DFT results

We ran SevenNet-l3i5 (machine-learned potential) on ZnHf2O5 (space group Cmcm) and found that its lowest q = 0 optical phonon frequency ν_opt (minus sign if imaginary) is 30.88 cm-1.

When TiVCo2 (space group Pmm2) is calculated with SevenNet-0 (machine-learned potential), the lowest q = 0 optical phonon frequency ν_opt (minus sign if imaginary) is 68.81 cm-1.

When h-BN (space group P63/mmc) (+1.6% uniaxial strain along [1-100], other dimensions held) is calculated with rev-vdW-DF2, the lowest q = 0 optical phonon frequency ν_opt (minus sign if imaginary) is 35.74 cm-1.

We ran PET-OMAD-S (machine-learned potential) on a sheet of FeSe (isotropic in-plane strain of +1%) and found that its lowest q = 0 optical phonon frequency ν_opt (minus sign if imaginary) is 139.3 cm-1.

We ran GGA-PBE on ceria (CeO2) (+3% [111] uniaxial strain) and found that its lowest q = 0 optical phonon frequency ν_opt (minus sign if imaginary) is 239.1 cm-1, its ⟨ε∞⟩ is 7.951 and its directionally averaged long-wavelength refractive index is 2.820. In the lab, unstrained CeO2 (Fm-3m) shows a refractive index of 2.42 (at 589 nm). In the lab, unstrained CeO2 (fluorite, Fm-3m) shows an electronic permittivity of 5.31.

When C5Si7 (space group Cm) is calculated with PET-MAD-S 1.6 (machine-learned potential), the lowest q = 0 optical phonon frequency ν_opt (minus sign if imaginary) is 120.2 cm-1.

We ran PET-OMAD-S (machine-learned potential) on NbCu (space group P4/mmm) and found that its lowest q = 0 optical phonon frequency ν_opt (minus sign if imaginary) is 170.9 cm-1.

When cubic perovskite RbCdCl3 is calculated with vdW-DF-C09, the lowest q = 0 optical phonon frequency ν_opt (minus sign if imaginary) is 38.44 cm-1.

We ran GGA-PBEsol on tetragonal HfO2 (biaxial ε∥ = -1%, (110) plane) and found that its lowest q = 0 optical phonon frequency ν_opt (minus sign if imaginary) is 104.8 cm-1.

When Sc4AlN5 (space group C2/m) is calculated with PET-MAD-S 1.6 (machine-learned potential), the lowest q = 0 optical phonon frequency ν_opt (minus sign if imaginary) is 212.2 cm-1.

When YTaO4 (space group P-4m2) is calculated with GGA-PBEsol, the lowest q = 0 optical phonon frequency ν_opt (minus sign if imaginary) is -159.1 cm-1.

We ran SevenNet-l3i5 (machine-learned potential) on Pb3HfZr2O9 (space group Cmmm) and found that its lowest q = 0 optical phonon frequency ν_opt (minus sign if imaginary) is -124.1 cm-1.

When SnHfO4 (space group Cmmm) is calculated with GGA-PBE, the lowest q = 0 optical phonon frequency ν_opt (minus sign if imaginary) is 117.2 cm-1 and the ⟨ε∞⟩ is 4.526.

We ran PET-OMAD-S (machine-learned potential) on trigonal Te (space group P3121) (+0.75% [1-100] uniaxial strain) and found that its lowest q = 0 optical phonon frequency ν_opt (minus sign if imaginary) is 74.71 cm-1.

When AgGaSTe (space group R3m) is calculated with PET-MAD-S 1.6+D3(BJ) (machine-learned potential), the lowest q = 0 optical phonon frequency ν_opt (minus sign if imaginary) is 40.59 cm-1.

When hcp Ir is calculated with MEAM (force field), the lowest q = 0 optical phonon frequency ν_opt (minus sign if imaginary) is 144.2 cm-1.

We ran GGA-PBEsol on Zn3S2Se (space group P3m1) (biaxial ε∥ = +1.2%, (0001) plane) and found that its lowest q = 0 optical phonon frequency ν_opt (minus sign if imaginary) is 33.19 cm-1, its ⟨ε∞⟩ is 6.551 and its directionally averaged long-wavelength refractive index is 2.560.

We ran GGA-PBEsol on ScInGa2O6 (space group R3) and found that its lowest q = 0 optical phonon frequency ν_opt (minus sign if imaginary) is 148.6 cm-1, its ⟨ε∞⟩ is 4.656, its directionally averaged long-wavelength refractive index is 2.158 and its signed birefringence (nε − nω) is -0.044.

When Ga3B2N5 (space group I-4m2) is calculated with PET-OMat-S (machine-learned potential), the lowest q = 0 optical phonon frequency ν_opt (minus sign if imaginary) is 128.4 cm-1.

We ran SevenNet-l3i5 (machine-learned potential) on InGa4N5 (space group Imm2) and found that its lowest q = 0 optical phonon frequency ν_opt (minus sign if imaginary) is 95.63 cm-1.

When MgCdIn4Se8 (space group F-43m) is calculated with PET-OMAD-S (machine-learned potential), the lowest q = 0 optical phonon frequency ν_opt (minus sign if imaginary) is 36.81 cm-1.

We ran PET-OMat-S (machine-learned potential) on Li2CoCl4 (space group Cmmm) and found that its lowest q = 0 optical phonon frequency ν_opt (minus sign if imaginary) is 101.7 cm-1.

We ran MACE-MPA-0 (machine-learned potential) on MgCu3O4 (space group P-43m) and found that its lowest q = 0 optical phonon frequency ν_opt (minus sign if imaginary) is 101.8 cm-1.

We ran SevenNet-l3i5 (machine-learned potential) on Mg4CdO5 (space group I4/mmm) and found that its lowest q = 0 optical phonon frequency ν_opt (minus sign if imaginary) is 96.09 cm-1.